Within r²SCAN+rVV10, gallium(III) sulfide in Imm2 is found to have a hole self-trapping energy of 0.18 eV and a depth of the self-trapped hole's level of 0.80 eV.
Within r²SCAN+rVV10, Na2TeO2F4 in P42/mnm is found to have a hole self-trapping energy of 1.20 eV and a depth of the self-trapped hole's level of 2.88 eV.
Within DFT-r2SCAN, SmOCl in P4/nmm is found to have a hole self-trapping energy of 0.53 eV and a depth of the self-trapped hole's level of 1.36 eV.
Within DFT-r2SCAN, zinc hydroxyfluoride in Pnma is found to have a hole self-trapping energy of 0.52 eV and a depth of the self-trapped hole's level of 1.69 eV.